Calculated properties

With RPBE//rev-vdW-DF2, we obtain for the reaction Ru(CH2CHCH2)2(cod)* → Ru(cyclo[CCH2CH2CHCHCH2CH2CH])(CH2CHCH2)2* + H* on Ru(0001) precovered with 10.1 H per nm² (1.59 nm² cell, cod: 1,5-cyclooctadiene) (remark: the search may have missed a lower arrangement of the layer) a ΔE<sub>a</sub>,app (covered − clean), with gas-phase reference states of 0.77 eV.